First-principles data

Within DFT-r2SCAN, a Ga-for-C substitution in copper(I) tetracyanoborate (CuBC₄N₄) (P4̄3m, #215) (substitution level 1/16) is found to have a M_tot per cell of 1 Bohr magnetons and a largest on-site spin moment of 0.410 Bohr magnetons.